First-principles data

Crystal & Case & Functional & Remark & Result \\
\hline
hydroxylated m-HfO$_2$($\bar{1}$11) with 2.3 terminal and 2.3 bridging OH groups per nm² & band of the C-C stretch of CH3 bonded to C (2 modes per cell) at the reacting site after the step O-H* + GaEt3 → O-GaEt2* + C2H6, in-plane cell area of 1.3 nm² & DFT (PBEsol) & not checked against measurements; the product may have lower forms; rough, from few k-points & in-plane IR intensity per cell (x + y) 19 km/mol \\
low-cristobalite SiO$_2$(101) (single-silanol coverage: 4.9 nm⁻²) & band of the O-H stretch of hydrogen-bonded OH bonded to Hf and Si (one mode per cell) at the reacting site before the step O-HfCl3* + H2 → O-HfHCl2* + HCl (earlier: HfCl4 binds at O-H and loses Cl as HCl), in-plane cell area of 1.6 nm² & HSE06-D3(BJ) & - & mean length of the bonds involved in the stretch 0.971 Å \\